- B-doped a-Ti0.50(Si,Ge)0.50/Si0.5Ge0.5 contact sample 13 (dopant on Si site 1, plane 2, coordination: 1 Ge + 3 Si): r2SCAN (VASP, unrelaxed, k points: 4) segregation energy with respect to a bulk site -0.09 eV, ΔSBH for electrons 0.230 eV
- atomic oxygen on the Ni(111) surface following a 3 L O2 exposure at 350 K: kinetic Monte Carlo on r2SCAN (VASP) atomic oxygen coverage Θ 0.09 ML
- Σ3 twist (110) molybdenum grain boundary with an impurity O atom occupying interstice 1: r2SCAN (our DFT code, on a learned potential's structure, mesh ang: 32) average segregation energy per defect -1.53 eV
- As for Ge in plane 4 (site 3, with 1 Ge and 3 Si as neighbours) at a contact of amorphous Ti0.50(Si,Ge)0.50 on Si0.5Ge0.5, sample 6: r2SCAN (VASP, relaxed) segregation energy with respect to a bulk site -0.52 eV, ΔSBH for electrons -0.570 eV, volume expansion caused by the dopant 0.867 Å³